Computed values

Formula & Functional & d(Ti–H) of the new bond in the first product [Å] & BO_Mayer(Ti–H) of the new bond in product 1 & net atomic charge of Ti in the first product by Hirshfeld partitioning [e] & d(B–O) of the new bond in the second product [Å] & Mayer bond order of the new B-O bond in the second product & Hirshfeld charge on B in the second product [e] \\
\hline
vapor-phase exchange reaction [Ti(CH3CH(CH3)O)4] + BH3 → [TiH(CH3CH(CH3)O)3] + BH2OCH(CH3)2 & ωB97X-D3(BJ) & 1.70 & 0.95 & 0.54 & 1.34 & 1.39 & 0.18 \\